First-principles data

[LAK on r2SCAN geometries] amorphous multicomponent oxide with In, Ga and Zn cations in a mole ratio of 1:1:4, Zn atom (bonded to 4 O; 3.72 Å from the defect) at interstitial H (charge -1; as H on metal; nearest metals Zn at 1.7 Å, In at 2.0 Å, Zn at 2.8 Å, In at 3.3 Å and Zn at 3.4 Å) (remark: such values missed their lab check; a learned potential made the glass; usually not the lowest form at this charge): ⁶⁷Zn quadrupolar coupling constant C_Q = 48.1 MHz
[LAK on r2SCAN geometries] amorphous In-Ga-Zn oxide (In:Ga:Zn = 2:3:1), Zn atom (bonded to 4 O at 1.89 to 2.34 Å), defect-free, quenched sample 3 (remark: such values missed their lab check; a learned potential made the glass): ⁶⁷Zn quadrupolar coupling constant C_Q = 29.9 MHz